thallium-doped Si3Ge (P-4m2) containing 3.8×10²⁰ cm⁻³ of substitutional Tl_Ge (3.12% of that sublattice), ordered alloy, periodic array of neutral dopants, at the undoped r2SCAN lattice, no spin-orbit coupling
functional: LAK on r²SCAN geometries
remark: the same calculation in HSE06 missed its lab check
optical mass m_opt of the pristine host in the rigid-band approximation (RBA) at equivalent hole doping: 0.340 m_e
unscreened intraband plasma energy ħω_p of the dopant-free host with the Fermi level rigidly shifted to the same hole density: 1.24 eV

the reaction Ir(CH2CHCHCH2)(Cp)* → Ir(cyclo[CCHCHCHCH])(CH2CHCHCH2)* + H* on Ir(211) precovered with 1.6 (Cp) per nm², 1.82 nm² cell
functional: harmonic transition-state theory on r²SCAN+rVV10//rev-vdW-DF2
remark: the same calculation in rev-vdW-DF2 missed its lab check on clean surfaces' barriers; the barrier may be too high, as the path starts above the reactants' lowest state; may be too fast, as any rise to the separated fragments isn't counted
decadic logarithm of the forward rate coefficient in s⁻¹ at 200 °C: 6.9
decadic logarithm of the forward rate coefficient in s⁻¹ at 300 °C: 7.7
decadic logarithm of the forward rate coefficient in s⁻¹ at 400 °C: 8.4
common logarithm of the reaction probability per surface collision from the gas phase at 300 °C, layer blocking not included: 0.0

Cl transfer to the surface (SiCl4* → SiCl3* + Cl*) on the Si-terminated (112) slab of tetragonal WSi2 with a preadsorbed N layer of 7.2 atoms nm⁻², 1.24 nm² cell
functional: optB88-vdW//rev-vdW-DF2
remark: the same calculation in rev-vdW-DF2 missed its lab check on clean surfaces' barriers; the surface itself rearranges; the barrier may be too high, as the path starts above the reactants' lowest state; the saddle has no imaginary mode on a rigid slab; the layer rearranges into a higher form than its reference, and a lower one may exist
reaction barrier measured from the adsorbed reactant: 1.27 eV
reverse activation barrier from the separately adsorbed products: 2.54 eV

aqueous cleavage of the Si-O bond of SiH2(SiH3)-OH (a cluster model of silicon) by F⁻, 3 further explicit waters, etchant at 1 mol/L, associative path
functional: ωB97M-V/SMD//B3LYP-D4
remark: this method missed its lab check; rough, as its top isn't a saddle
electronic part (gas phase) of the Gibbs activation barrier at 25 °C: 11.8 kJ/mol
implicit solvation term in ΔG‡ (25 °C): 21.5 kJ/mol
ZPE correction to the activation free energy at 25 °C: 3.9 kJ/mol
thermal enthalpy part of the Gibbs energy barrier at 25 °C: 0.8 kJ/mol